Simulation summary

[AM05] rhombohedral V2HfC2 (space group R-3m): near-Fermi-level density of states (DOS, window half-width ≈ 0.2 eV) = 0.436 states/eV per atom
[optB88-vdW] trigonal Zr2YN3 (space group P-3m1): near-Fermi-level density of states (DOS, window half-width ≈ 0.2 eV) = 0.280 states/eV per atom
[DFT-r2SCAN] tetragonal CoRu2Hf3 (space group P4/mmm): near-Fermi-level density of states (DOS, window half-width ≈ 0.2 eV) = 0.496 states/eV per atom
[BEEF-vdW] tetragonal Al2Ru3Si (space group P4/mmm): near-Fermi-level density of states (DOS, window half-width ≈ 0.2 eV) = 0.618 states/eV per atom
[DFT-HSE06] Y2CuIn (space group Fm-3m): near-Fermi-level density of states (DOS, window half-width ≈ 0.2 eV) = 0.515 states/eV per atom, average electron speed at the Fermi level = 3.705 10⁵ m/s
[AM05] hexagonal Ti3WC4 (space group P-6m2): near-Fermi-level density of states (DOS, window half-width ≈ 0.2 eV) = 0.916 states/eV per atom
[DFT-r2SCAN] trigonal ZrPt2S3Se3 (space group P3m1), at 2 GPa: near-Fermi-level density of states (DOS, window half-width ≈ 0.2 eV) = 0.092 states/eV per atom
[DFT-PBEsol] hexagonal MoZr3C2N2 (space group P-6m2): near-Fermi-level density of states (DOS, window half-width ≈ 0.2 eV) = 0.241 states/eV per atom, VRH shear modulus G = 150.6 GPa, E_VRH = 382.8 GPa, C11 = 500.1 GPa, C12 = 162.6 GPa, C13 = 158.9 GPa